First-principles data

Within r2SCAN, SrPbSiO4 (#19) is found to have an avg. Bader charge (Sr) of 1.65 e, an avg. Bader charge (Pb) of 1.37 e, an avg. Bader charge (Si) of 3.29 e and an avg. Bader charge (O) of -1.58 e.

Ba8Sb3AsI4 (#166) was studied in r²SCAN+rVV10, where its avg. Bader charge (Ba) equals 1.35 e, its avg. Bader charge (Sb) equals -1.84 e, its avg. Bader charge (As) equals -1.90 e and its avg. Bader charge (I) equals -0.84 e.

Cd3O2Cl2 (P21/c) was studied in r2SCAN, where its avg. Bader charge (Cd) equals 1.25 e, its avg. Bader charge (O) equals -1.19 e and its avg. Bader charge (Cl) equals -0.69 e.

Within r2SCAN, ZnTiNb2O8 (#3) is found to have an avg. Bader charge (Zn) of 1.43 e, an avg. Bader charge (Ti) of 2.38 e, an avg. Bader charge (Nb) of 2.88 e and an avg. Bader charge (O) of -1.20 e.